{"formula": "CsCl-type CoAl", "xc": "TASK", "average DOS within approximately ±0.4 eV of the Fermi level [states/eV per atom]": 0.433}